- missing C atom near the interface of SiO2 on the polar faces of 4H-SiC, in 4H-SiC, 3.8 Å from Si-face SiO2/4H-SiC(0001) interface 1, site coordinated by 4 Si: HISS (remark: one site in one model; the same calculation in HSE06 missed its lab check) trap energy ET − EV for the +2/+1 transition, with EV of 4H-SiC 1.73 eV, trap energy ET − EV for the +1/0 transition, with EV of 4H-SiC 1.96 eV, trap energy ET − EV for the 0/-1 transition, with EV of 4H-SiC 3.03 eV, trap energy ET − EV for the -1/-2 transition, with EV of 4H-SiC 3.03 eV